{"formula": "cubic indium phosphide", "sg": "F-43m", "case": "O incorporated on the P sublattice, defect charge of -1", "xc": "GGA-PBEsol", "remark": "from a small supercell, whose images affect the defect strongly", "d(O–In) for the 4 closest In atoms [Å]": 2.28, "O–In stretching force constant for the 4 nearest In neighbors [eV/Å²]": 3.7}